DFT results

## 4H-polytype SiC, (0001) surface with bilayer steps, remaining dangling bonds terminated by H, reaction Cl* + H* → HCl(g) (recombinative desorption) at an atom of a step's edge and the lower terrace's nearest (C-Cl and Si-H), slab model with a 2.62 nm² lateral cell
rev-vdW-DF2//r2SCAN+rVV10 results
remark: r2SCAN+rVV10 missed its lab check on barriers
activation barrier: 2.30 eV
activation energy of the reverse reaction starting from an intermediate: 0.06 eV
overall energy barrier including desorption (largest rise from any state to a later one): 2.53 eV

## hydroxylated α-cristobalite SiO2(101) (4.9 OH/nm², single silanols), etch step (*O)3SiF + HCOOH(g) → (*O)2SiF(OCHO) + *OH (HCOOH breaking the Si-O back bond), simulation box with 1.63 nm² in-plane area
r2SCAN+rVV10 results
remark: not checked against measurements
energy change on adsorption of the intact reactant (negative if bound): -0.71 eV
E_rxn (product minus isolated reactants): 0.54 eV
energy change on forming the product from the separated reactants at the most favourable site identified: -0.15 eV